Calculations on ordered SnZnTe0.5S0.5Se (P3m1, No. 156) with HSE06 yield a computed VBM–CBM gap of 0.38 eV.